First-principles data

compound, theory, remark, "W_sep (perfect crystal, cleaved on the boundary planes) [J m-2]"
(448̄3) TB in WC-type TaN, r²SCAN, not checked against measurements, 6.96